Calculated properties

Task: estimate the PBE result for the (100) surface of CuSn4AuBi4 (C2, monoclinic) (9.9 Å thin film).
Answer: surface energy 0.3 J/m2

Q: What does PET-OMat-S (machine-learned potential) give for a neutral vacant Ta site (Va(Ta)) in HfTa2Ge6 (C222, orthorhombic) (36-site supercell, all Δμ = 0 relative to the elemental phases)?
A: The formation energy is 2.7 eV.